crystal; space group; case; functional; result
orthorhombic Mg4Ce2PtCu; Amm2; -; PBEsol; energy of formation -0.3 eV per atom
Mn6CN2; P-31m; (11-20) surface, 9.4 Å film; PBEsol+DMFT; "largest lasting moment of a d shell in the paramagnet 3.493 μB; largest instantaneous moment of a d shell 3.687 μB"
tetragonal TaPd8; I4/mmm; -; PET-MAD-S 1.6 (machine-learned potential); "elastic constant C44 80.82 GPa; Poisson's ratio (Hill average) 0.337; longitudinal speed of sound in a polycrystal 4.456 km/s; transverse speed of sound in a polycrystal 2.208 km/s; elastic Debye temperature 298.3 K"
MgZn2S3; I-4m2; As substituting for S (next to 4 Zn), 3.7% As; r2SCAN; "net spin moment of the cell 1 μB; largest spin moment on one atom 0.328 μB"
tetragonal MnPd6Ni; P4/mmm; gold incorporated on the palladium sublattice (Au_Pd) (next to 2 Mn, 2 Ni and 8 Pd), 1 out of 24; PBEsol; "density of states within about 0.4 eV of the Fermi level 1.315 states/eV per atom; spin polarisation near the Fermi level -18.83 %; net spin moment of the cell 23.55 μB; largest spin moment on one atom 3.910 μB"
orthorhombic Na4TlI5(010) surface; Immm; 13.2 Å thick layer; PET-MAD-S 1.6+D3(BJ) (machine-learned potential); surface energy 0.2 J/m²
blue gold (AuIn2); -; -; PBEsol; density of states within about 0.4 eV of the Fermi level 0.340 states/eV per atom
CuInSiO4; Imma; Bi substituting for Si, 1 in 6; r2SCAN+D3(BJ); "net spin moment of the cell 1 μB; largest spin moment on one atom 0.388 μB"